| Compound | Case | Functional | Remark | Result |
|---|---|---|---|---|
| gas-phase reaction Ru(C2H5)Cp(CO)2 + cyclo[OSiH2OSiH2] → Ru(OSiH2OSiH2CH2CH3)Cp(CO)2 | second reactant: a molecular model of a siloxane ring of two Si; surface modeled: silica | ωB97X-D3(BJ) | - | product Ru-C distance for the bond that was broken 4.25 Å; residual Ru···C Mayer bond order in the product after cleavage of that bond 0.00; Ru-O distance in the product (new bond) 2.06 Å; Ru-O Mayer BO (bond formed, product) 0.63; Si-C distance in the product (new bond) 1.87 Å; Si-C Mayer BO (bond formed, product) 1.07 |
| InAs (F-43m) with Sn on 3.7% of the In sites (6.6×10²⁰ cm⁻³) | periodic array of neutral dopants, at the undoped r2SCAN+rVV10 lattice, no spin-orbit coupling | r2SCAN | the same calculation in HSE06 missed its lab check | calculated bandgap shift upon doping, measured between the host-like band edges -0.073 eV |
| free-standing (-101) slab of monoclinic (P21/c) HfO2 with 8 cation layers | at -1.5% biaxial strain, bare | one-shot HSE06 on r²SCAN+rVV10 orbitals and geometries | this method missed its lab check; the k-mesh can miss a band edge | bulk-referenced ionization potential (average of the two surfaces) 7.62 eV |
| amorphous InGaZnO_x (In/Ga/Zn molar ratio 1/2/1) | O atom (bonded to 2 Ga and 1 Zn; to 1 In, 2 Ga and 1 Zn without the defect; 3.70 Å from the defect) at an O vacancy holding one H (charge -1; as H on metal; the missing O was bonded to 1 In, 1 Ga and 1 Zn; nearest metals In at 2.0 Å, Zn at 2.1 Å, Ga at 2.6 Å, Ga at 3.2 Å and Zn at 3.5 Å) | LAK on r²SCAN geometries | such values missed their lab check; a learned potential made the glass; metals trap two of the electrons, and in HSE06 such forms are almost never as stable as charge +1; includes a lasting rearrangement of the glass | nuclear quadrupole coupling constant C_Q of ¹⁷O 4.28 MHz |
| gas-phase reaction TiCp(OMe)3 + NH3 → Ti(NH2)(OMe)3 + CpH | - | transition-state theory on ωB97M-V//PBE0-D3(BJ) | not checked against measurements; the barrier from the reactants' complex may be much higher | common logarithm of the pseudo-unimolecular rate constant in s⁻¹ at 200 °C with the co-reactant at 100 Pa -11.1; common logarithm of the pseudo-unimolecular rate constant in s⁻¹ at 300 °C with the co-reactant at 100 Pa -8.7; common logarithm of the pseudo-unimolecular rate constant in s⁻¹ at 400 °C with the co-reactant at 100 Pa -7.0 |
| TiO2:Sn (rutile, 1 Sn_Ti in 8 f.u.) | (110) film clamped to the lattice of IrO2, space group P1, the ideal rutile cell's axes a ≤ b, single domain at 0 K and fixed strain | PBEsol | the same calculation in r2SCAN+rVV10 missed its lab check; the cell is polar, so this may be a frozen ferroelectric's response; undoped rutile TiO2 comes out much too soft | avg. static dielectric constant κ 206; total (electronic + ionic) out-of-plane dielectric constant 95.9; static relative permittivity along the a axis 204; static permittivity εb 231; zero-frequency relative permittivity for E ∥ c 182 |
| amorphous SiO2 with 4.1×10¹⁴ OH/cm² | reaction O-H* + MoO2Cl2 → O-MoO2Cl* + HCl at a full inhibitor layer of pinacolborane (bound by HBpin + H* → BC6H12O2* + H2; 2.8 per nm²), 1.45 nm² cell, gas at 10 Pa | transition-state theory on rev-vdW-DF2//r²SCAN+rVV10 | not checked against measurements; one patch of a glass that a learned potential made; the reference layer relaxed to a lower form; the slab has a lower form; with estimated vibrations | Arrhenius Ea of the reaction from the adsorbed state at 400 °C 1.86 eV; log k (base 10, k in s⁻¹) for the surface reaction from the adsorbed state at 400 °C -1.6; decadic logarithm of the reverse reaction rate constant, k in s⁻¹, at 400 °C 11.9; log10 of the reactive sticking probability at 400 °C -16.3 |
| the gas-phase dissociative electron attachment e⁻ + CO(OH)2 → HOCO2 + H⁻ | parent molecule: carbonic acid | PBE0-D3(BJ)//ωB97X-D3(BJ) | not checked against measurements | Eth (thermochemical, 0 K) 3.86 eV |